Calculated properties

Within r2SCAN+rVV10, CsYSnCl₆ (cesium yttrium tin chloride) (P312) is found to have a volume of 36.2 Å^3/atom.